First-principles data

| crystal | symmetry | case | method | remark | surface energy γ [J m-2] | lab value |
|---|---|---|---|---|---|---|
| (110) ZrTi₂N₃ surface | I4/mmm | film 6.5 angstroms in thickness | GGA-PBE | doubtful: it includes the strain energy of another functional's geometry | 1.24 | - |
| (0001) Mn₃Sn surface | P6₃/mmc | film 8.5 angstroms in thickness | LDA | doubtful: it includes the strain energy of another functional's geometry | 2.26 | - |
| Pb2SSe | R-3m | (11-20) surface, 6.4 Å film | GGA-PBE | doubtful: it includes the strain energy of another functional's geometry | 0.50 | - |
| (001) C54 TiSi₂ surface | - | film 10.6 angstroms in thickness | LDA | doubtful: it includes the strain energy of another functional's geometry | 2.25 | - |
| (110) B1 HfC surface | - | film 4.9 angstroms in thickness | WC | doubtful: it includes the strain energy of another functional's geometry | 3.95 | HfC (phase not stated): mean surface energy = 1.825 J/m² (1773 K, multiphase equilibrium) |
| In3NAs2 | Imm2 | (100) surface, 8.1 Å film | GGA-PBE | doubtful: it includes the strain energy of another functional's geometry | 0.44 | - |
| (101) RuNiSi₄ surface | P4/mmm | film 12.7 angstroms in thickness | MACE-MPA-0 (machine-learned potential) | - | 1.05 | - |
| (001) Ruddlesden-Popper Ba₂SnO₄ surface | - | film 13.3 angstroms in thickness | MACE-MPA-0 (machine-learned potential) | - | 0.52 | - |
| (010) ordered Mg₀.₂₅Cd₀.₂₅Zn₀.₅O surface | Amm2 | film 12.0 angstroms in thickness | PET-MAD-S 1.6 (machine-learned potential) | - | 2.69 | - |
| orthorhombic tridymite (SiO₂) | C222₁ | (110) surface plane, film 13.2 angstroms in thickness | PBE+D3 | doubtful: it includes the strain energy of another functional's geometry | 1.87 | SiO2 (amorphous): mean surface energy = 0.259 J/m² (296 K, surface enthalpy, dried precipitated silica gel, heat of solution calorimetry) |
| Ni2GeSi | Pmn21 | (100) surface, 8.4 Å film | GGA-PBEsol | - | 1.92 | - |
| (010) CoNiGeSi surface | Pmn2₁ | film 5.3 angstroms in thickness | GGA-PBE | doubtful: it includes the strain energy of another functional's geometry | 1.90 | - |
| (11-20) CoAl surface | R-3m | film 6.7 angstroms in thickness | GGA-PBEsol | - | 2.12 | - |
| (100) RuB2-type OsB₂ surface | - | film 8.7 angstroms in thickness | GGA-PBEsol | doubtful: it includes the strain energy of another functional's geometry | 2.73 | - |
| (010) CuAl₃ surface | C2/m | film 8.4 angstroms in thickness | GGA-PBEsol | - | 1.12 | - |
| (11-20) ordered Ta₀.₅Nb₀.₅N surface | P-6m2 | film 7.3 angstroms in thickness | vdW-DF-cx | doubtful: it includes the strain energy of another functional's geometry | 3.70 | - |
| (11-20) HfTiTaN₃ surface | P3m1 | film 6.1 angstroms in thickness | PET-OMAD-S (machine-learned potential) | - | 2.64 | - |
| Au | Im-3m | (111) surface, 13.1 Å film | GGA-PBE | doubtful: it includes the strain energy of another functional's geometry | 1.36 | Au (Fm-3m): mean surface energy = 1.41 J/m² (at melting point, in vacuum, zero creep) |
| (110) CsCl-type RuSi surface | - | film 4.1 angstroms in thickness | PET-OMAD-S (machine-learned potential) | - | 1.91 | - |
| (11-20) rhombohedral Sb surface | R-3m | film 10.9 angstroms in thickness | r²SCAN | - | 0.44 | - |
| (110) Mo₂Pt₃Pd surface | Pmm2 | film 4.5 angstroms in thickness | PET-OMat-S (machine-learned potential) | - | 1.77 | - |
| Ga2AlN3 | Immm | (010) surface, 6.2 Å film | PET-OMat-S (machine-learned potential) | - | 0.92 | - |
| NiAs-type CrSb | P63/mmc | (10-10) surface, 6.8 Å film | SevenNet-l3i5 (machine-learned potential) | - | 0.92 | - |
| GaAlNP | P3m1 | (11-20) surface, 7.1 Å film | rSCAN | doubtful: it includes the strain energy of another functional's geometry | 0.46 | - |
| (010) ordered Sn₀.₅Si₀.₅O₂ surface | Cmmm | film 9.7 angstroms in thickness | SevenNet-l3i5 (machine-learned potential) | - | 1.22 | - |
| (11-20) Hf₂Zr₂CN₃ surface | R3m | film 4.8 angstroms in thickness | GGA-PBE | doubtful: it includes the strain energy of another functional's geometry | 3.07 | - |
| GeSe2 | Fdd2 | (010) surface, 10.1 Å film | r²SCAN | doubtful: it includes the strain energy of another functional's geometry | 0.28 | - |
| (001) NiH surface | Fm-3m | film 11.2 angstroms in thickness | GGA-PBEsol | - | 1.54 | - |
| (11-20) InScO₃ surface | R3c | film 8.2 angstroms in thickness | LDA | doubtful: it includes the strain energy of another functional's geometry | 1.64 | - |
| rock-salt YBi | Fm-3m | (001) surface, 18.7 Å film | GGA-PBEsol | - | 0.57 | - |
| (100) Ga₂AlSb₃ surface | Imm2 | film 8.8 angstroms in thickness | CHGNet 0.3.0 (machine-learned potential) | - | 0.26 | - |
| (10-10) In₆As₃SbP₂ surface | P31m | film 6.4 angstroms in thickness | AM05 | doubtful: it includes the strain energy of another functional's geometry | 0.51 | - |